1. the aqueous cleavage of the Si-O bond of Si(OSiH3)2F-OSiH3 (a cluster model of SiO2) by water (helped by H2PO4⁻), 3 further explicit waters, etchant at 1 mol/L, associative path: ωB97M-V/C-PCM//B3LYP-D4 (remark: this method missed its lab check; in ωB97M-V/SMD it lies below a neighboring minimum, so is no barrier from that side) ΔG(separated reactants → H-transfer TS3) at 25 °C 43.3 kJ/mol
2. Ni(CO)$_{4}$(a) → Ni(CO)$_{3}$(a) + CO(a), NiAl(110), Al/Ni termination: harmonic transition-state theory on r2SCAN+rVV10//rev-vdW-DF2 (remark: the same calculation in rev-vdW-DF2 missed its lab check on barriers) lg(k$_{fwd}$/s⁻¹) at 200 °C 10.4, lg(k$_{fwd}$/s⁻¹) at 300 °C 10.8, lg(k$_{fwd}$/s⁻¹) at 400 °C 11.0, log10 of the backward rate constant in site⁻¹ s⁻¹ at 300 °C and unit coverages -4.2, reactive sticking coefficient at 300 °C (log10) -0.2
3. a-InGaZnO$_{4}$ model prepared by cooling at 270 K/ps, O atom (neighbours Ga at 1.88 Å (which has 4 O), Zn at 1.99 Å (4 O), Zn at 2.00 Å (4 O), In at 2.48 Å (5 O); 2.78 Å from the defect) at an O vacancy (charge +1; the missing O was bonded to 2 In and 2 Zn; nearest metals Zn at 1.8 Å, In at 2.0 Å, Zn at 2.1 Å, In at 2.4 Å and Ga at 3.4 Å): LAK on r2SCAN geometries (remark: a learned potential made the glass; it may ionize in a larger cell; this form is never the stable one in HSE06) spin-up minus spin-down s-electron count in the atomic PAW sphere 0.009 electrons, p contribution to the atom's net spin in its projector augmented-wave (PAW) sphere 0.035 electrons
4. Cu$_{2}$ZrP$_{2}$ (P$\bar{3}$m1), structure optimized with r2SCAN: r2SCAN + Boltzmann transport with a constant mean free path (remark: this method missed its lab check; the mean Hall coefficient's sign depends on the scattering that is assumed; the bands' parts of the mean Hall coefficient nearly cancel, so unequal scattering could change even its sign) ordinary low-field Hall coefficient R$_{H}$ for B ∥ a at 295 K (negative for electrons) -8.55 ×10⁻¹⁰ m³/C, initial slope dρ_H/dB of the ordinary Hall resistivity at 295 K for B ∥ c (negative if electron-like) 14.5 ×10⁻¹⁰ m³/C, orientation-averaged normal Hall coefficient at 295 K (low field, negative for n-type conduction) -0.880 ×10⁻¹⁰ m³/C
5. bare Cu(111), reaction HfCp(NMe2)3 → Hf(C5H5)(NMe2)2* + NMe2* (HfCp(NMe2)3 = (cyclopentadienyl)tris(dimethylamido)hafnium) at a full inhibitor layer of butylamine (bound by BuNH2 → C4H10N* + ½ H2; 6.1 per nm²), less one molecule per cell,, 1.48 nm² cell: rev-vdW-DF2//r2SCAN+rVV10 (remark: not checked against measurements; a surface atom is drawn up, over an unknown barrier; from a constrained structure, not a true saddle; its electronic state is in doubt) apparent barrier (transition state vs. separated reactants) 3.99 eV, activation barrier from the adsorbed state 4.48 eV, transition-state destabilization by the inhibitor (positive if raised), inhibited minus uninhibited surface at their respective best sites 4.18 eV
6. an isolated pair of neutral Mg and Bi atoms, lowest electronic state found, relative to the separate atoms: scalar-relativistic PBE0 (remark: not checked against measurements) interaction energy at a separation of 0.6 Å 849.9 eV, interaction energy at a separation of 0.7 Å 514.3 eV, interaction energy at a separation of 0.8 Å 325.0 eV, interaction energy at a separation of 0.9 Å 206.3 eV
7. O-covered Ru(0001) at a coverage of 23.8 O atoms/nm², starting from the clean surface, 0.76 nm² surface cell: r2SCAN+rVV10 (remark: a rebuilt layer, which a real surface needn't reach; from a provisional projection; r2SCAN+rVV10's magnetism here may be an artefact) ICOHP averaged over the bonds from added O to its Ru neighbours (3 bonded, one or more over 0.6 Å higher than the O) -3.75 eV, average ICOBI(O–Ru) (added O bound to 3 Ru, one or more of which sit over 0.6 Å above it) 0.47
8. O vacancy holding two H in amorphous In-Ga oxide (In:Ga = 1:1), mean across sites: r²SCAN (remark: a learned potential made the glass; not checked against measurements) reaction energy of H$_{2}$ gas with the vacancy to fill it, per H atom, charge 0 empty and 0 filled, Fermi level at the conduction band edge (CBM), negative if favorable 0.07 eV, reaction energy of H$_{2}$ gas with the vacancy to fill it, per H atom, charge +2 empty and 0 filled, Fermi level at the conduction band edge (CBM), negative if favorable 0.20 eV
9. reaction Ti(N(CH3)2)3(Cp)* + H* → Ti(N(CH3)2)3* + CpH* on Si-terminated C54-TiSi2(111): optB88-vdW//rev-vdW-DF2 (remark: this method puts whole depositions too far uphill) reaction energy at infinite separation of the adsorbed species -0.04 eV
10. 4H-SiC (P63mc), O on C's site next to a vacancy of Si, 4H polytype, charge -1, spin 1/2, on the hexagonal site of C and the quasi-cubic site of Si, about C1 symmetry, nucleus: O with 3 Si at 1.83 Å, part of the defect, 3.52 Å from the atom with the most spin: r2SCAN on HSE06 geometries (remark: in a test radical the isotropic part was over 25% off the all-electron value) ¹⁷O hyperfine coupling (A$_{xx}$ + A$_{yy}$ + A$_{zz}$)/3 -0.43 MHz, anisotropic ¹⁷O hyperfine coupling constant b (A∥ = a + 2b) -0.50 MHz
11. hydroxylated ($\bar{1}$11) surface of monoclinic ZrO$_{2}$, with 4.5 bridging OH groups per nm², H2O adsorbed on a full inhibitor layer of butylphosphonic acid (bound by BuPO3H2 + OH* → PC4H10O3* + H2O; 4.5 per nm²), 10 Pa gas pressure, 1.33 nm² cell: transition-state theory on rev-vdW-DF2//r2SCAN+rVV10 (remark: r2SCAN+rVV10 missed its lab check on layers' densities and losses; the reference surface relaxed to a lower form) log10 θ$_{mol}$,eq (fractional, non-reactive) at 250 °C -7.8
12. gas-phase adduct of RhCl(PF₃)₂ with SiH₂Cl₂ preceding the silylation step that forms Rh(SiHCl₂)(PF₃)₂ and HCl, calculated as a singlet: ωB97X-D3(BJ) hydrogen–chlorine distance for the bond that the reaction forms 2.84 Å, Mayer bond index of the H-Cl bond that the reaction creates 0.00